Compound; Symmetry; System; Functional; Remark; Result
trigonal ZrHf2Se6; P-31m; -; LDA; doubtful: it includes the strain energy of another functional's geometry; formation energy -1.33 eV/atom
rhombohedral AuBi2Te; R-3m; -; r²SCAN; -; "density of states within about 0.2 eV of the Fermi level 0.540 states/eV per atom; mean Fermi velocity 10.59 10⁵ m/s"
triclinic InGa5As3Sb3; P1; Hg substituting for Ga (Hg(Ga)) (site 4 of 5), 1 of 20 replaced; r2SCAN+SOC; doubtful: it includes the strain energy of another functional's geometry; substitution energy 1.00 eV
trigonal Hf2VCN2; P3m1; (11-20) surface, thickness t = 7.9 Å; HSE; -; density of states within about 0.2 eV of the Fermi level 0.234 states/eV per atom